1. tetragonal Ta4MoMn (space group P4/mmm): r2SCAN L* value 81, CIELAB a* 0.00, b* 1, CIELAB chroma 1
2. Nd3Tl (space group Pm-3m): r2SCAN L* value 83, CIELAB a* -2, b* 12, CIELAB chroma 13